Q: What does DFT-r2SCAN give for zirconium disilicide (space group No. 63) (under biaxial strain of +0.5% in the (001) plane)?
A: The calculated band gap is 0.0 eV.
Experimentally, unstrained ZrSi2 (Cmcm) has a band gap of 0 eV (metallic, no gap).

Task: estimate the DFT-PBE result for LuCu5 (space group F-43m) (+2% biaxial strain in the (001) plane, other dimensions held).
Answer: calculated band gap 0.0 eV

Task: estimate the DFT-PBEsol result for Cu3NbS2Te2 (space group No. 35).
Answer: calculated band gap 0.0 eV

Q: What does GFN1-xTB (tight binding) give for PbGe7 (space group No. 25) (strained +3% in shear between [100] and [010])?
A: The calculated band gap is 0.0 eV.

Q: What does WC give for HfTi4N5 (space group No. 87) (under biaxial strain of -4.5% in the (100) plane)?
A: The calculated band gap is 0.0 eV.

Q: What does DFT-PBEsol give for Zn2HfSnO6 (space group R3) (+1.2% biaxial strain in the (11-20) plane)?
A: The calculated band gap is 2.5 eV.

Q: What does r2SCANh give for Sr2BN2Br (space group No. 166) (-3% (0001) biaxial strain, out-of-plane dimension fixed)?
A: The calculated band gap is 3.9 eV.

Q: What does GW (G0W0 from PBE) give for HfSSe (space group No. 156) (under biaxial strain of +1.5% in the (0001) plane)?
A: The calculated band gap is 1.5 eV.